Simulation summary

r2SCAN gives Ga4Pd2RuY (space group R-3m, no. 166) a field gradient Vzz (Y) of 3.26 ×10²¹ V/m², a field gradient's asymmetry (Y) of 0.00, a field gradient Vzz (Ru) of -0.63 ×10²¹ V/m², a field gradient's asymmetry (Ru) of 0.00, a quadrupole coupling size (Ru) of 7.04 MHz and a highest NQR line (Ru) of 2.11 MHz.
r2SCAN+U gives PuInCdCl6 (space group P-31c, no. 163) a field gradient Vzz (Cd) of -0.29 ×10²¹ V/m², a field gradient's asymmetry (Cd) of 0.28, a field gradient Vzz (In) of -0.58 ×10²¹ V/m², a field gradient's asymmetry (In) of 0.53, a quadrupole coupling size (In) of 10.9 MHz and a highest NQR line (In) of 1.78 MHz.